DFT results

4H-silicon carbide [P6_3mc], Rh interstitial defect, 4H polytype, charge 0, spin 1/2, about C1 symmetry, nucleus: Si with 3 C at 1.84 to 1.99 Å and 1 Rh at 2.14 Å, 2.66 Å from the atom with the most spin by DD-PBE0 on HSE06 geometries (remark: the isotropic part lacks core polarization) => Si-29 contact hyperfine constant -24.6 MHz, ²⁹Si anisotropic HFCC A_aniso (A∥ = A_iso + 2A_aniso) -5.04 MHz